Computed values

- MgYZn2Pb (space group I-4m2): OFR2 ΔE_f -0.27 eV atom⁻¹
- In4NP3 (space group Cm): r²SCAN ΔE_f -0.21 eV atom⁻¹
- RbRhTe2 (space group R-3m): TM ΔE_f -0.64 eV atom⁻¹
- orthorhombic Zr₂CSi (space group Pmc2₁): r²SCAN ΔE_f -0.52 eV atom⁻¹
- tetragonal Mg₂La₄TlGaN₂ (space group I4/mmm): r²SCAN+D3(BJ)-ATM+SOC ΔE_f -0.87 eV atom⁻¹
- trigonal MgYAlGe₂ (space group P3m1): r²SCAN+SOC ΔE_f -0.59 eV atom⁻¹
- tetragonal Ag₂CuSi (space group P4/mmm): GGA-PBEsol ΔE_f 0.18 eV atom⁻¹
- orthorhombic ZrNbNiSi₃ (space group Amm2): LDA ΔE_f -0.56 eV atom⁻¹
- cubic Ba₂TlTaO₆ (space group Fm3̄m): GGA-PBEsol ΔE_f -2.50 eV atom⁻¹
- Co3NiTe8 (space group R-3): r²SCAN ΔE_f -0.13 eV atom⁻¹
- MgZn5Se6 (space group P3m1): LDA ΔE_f -0.68 eV atom⁻¹
- monoclinic HfTiTe₆ (space group Pm): rVV10 ΔE_f -0.49 eV atom⁻¹